r2SCAN meta-GGA gives Mn2Ge3S2Se3 (R3m) (under 0.5 GPa) a volume per atom of 20.3 A^3/atom. r2SCAN meta-GGA predicts that CdAlSbTe (R3m) has a volume per atom of 32.0 A^3/atom. vdW-DF3-opt2 gives Sc3ZrCu2 (P4/mmm) a volume per atom of 18.7 A^3/atom. DFT (PBEsol) predicts that LuScSi (I4/mmm) has a volume per atom of 21.0 A^3/atom.